First-principles data

* monoclinic ScTiSe4 in P2/m, #10: optB86b-vdW volume 22.7 Å³ per atom
* trigonal ScMgB in P-3m1, #164: r²SCAN+rVV10 volume 16.6 Å³ per atom